Computed values

rev-vdW-DF2//r²SCAN+rVV10 run on amorphous SiO₂ surface with an OH density of 4.1 nm⁻², tetrakis(dimethylamido)hafnium adsorbed on a full inhibitor layer of 1,3-dimethylimidazol-2-ylidene (bound by IMe + H* → C5H9N2*; 0.7 per nm²), 1.45 nm² periodic slab model (remark: not checked against measurements; includes a rearrangement of the surface; one patch of a glass that a learned potential made; the slab has a lower form) finished: molecular adsorption energy, E(surface + molecule) − E(surface) − E(molecule) = -1.14 eV